Compound; Space group; Case; Method; Remark; WF [eV]
Pd5Sn(110) slab; No. 67; t_film = 6.8 Å; r2SCAN+SOC; -; 4.97
V2Mo; -; slab model of the (110) surface, about 11 Å thick, with germanium in place of the outermost vanadium; HSE12s; -; 4.25
Ti2V2Mn; I4/mmm; (101) surface, 11.8 Å film; r2SCAN; -; 3.47
Nb2Rh3Zn(110) slab; No. 123; t_film = 6.1 Å; HISS; -; 4.60
PtPd8Sn2; Immm; (001) surface, 17.8 Å film; r2SCAN-L; -; 4.73
HfTe2; R-3m; sheet, 1 layer; r2SCAN+D3(BJ); -; 4.76
Nb5Ir4Rh(101) slab; No. 123; t_film = 5.6 Å; HSE06; -; 4.02
Sr2Sb2Te; -; slab model of the (101) surface, ~12 Å thick, indexed on the ordered crystal's axes; vdW-DF3-opt1; doubtful; 2.77
Ir2PdSi2(100) slab; No. 127; t_film = 14.0 Å; HSEsol+SOC; -; 5.12
TiV6Mo5(010) slab; No. 65; t_film = 6.5 Å; HSEsol; -; 4.96
Co4Ga3Ge; P4/mmm; (110) surface, 6.0 Å film; r2SCAN; doubtful; 4.73
TaCuGe(001) slab; No. 62; t_film = 14.7 Å; PBEsol; -; 4.27
Zr5S2(001) slab; No. 15; t_film = 15.9 Å; BEEF-vdW; -; 3.73
MnP-type NiGe(110) slab; -; t_film = 7.2 Å; BEEF-vdW; -; 4.65
SrAgAl2Si(100) slab; No. 44; t_film = 8.4 Å; r2SCAN; -; 3.71
Ag4Cu; R-3m; (10-11) surface, 9.8 Å film; PBEsol; -; 4.34
CaCu4Zn2; -; (101) film, about 8 Å thick (on the ordered crystal's own axes), with Mn for the outermost Cu; HSE06; -; 4.07
LaTiPt2Zn(100) slab; No. 119; t_film = 6.0 Å; PBEsol; -; 3.69
TiRu2Si; Fm-3m; (110) surface, 14.7 Å film; PBEsol; -; 4.44
BaLaPd2Sb2; P-3m1; (11-20) surface, 9.1 Å film; r2SCAN+SOC; -; 3.46
Ti6Al2O(0001) slab; No. 164; t_film = 9.3 Å; LDA; -; 4.66
ordered BiSbSe1.5Te1.5; -; neutral Bi(Te) (3-fold site) in a sheet, 20 atoms/cell; LDA; doubtful; 5.07
CaMgAl; P-62m; (10-10) surface, 20.3 Å film; LDA; -; 3.24
YCu4P2(001) slab; No. 136; t_film = 5.6 Å; r2SCAN; -; 4.16